First-principles data

formula; method; remark; E_seg relative to the most stable bulk Mo site (negative = bound) [eV]
F diffusion along the Σ13 symmetric tilt grain boundary of bcc Mo with boundary plane (431) and tilt axis [-111]; r²SCAN; this method missed its lab check; -2.41